First-principles data

GW (G0W0@PBE) predicts that Sn3As4 in P-43m has a calculated band gap of 0.7 eV.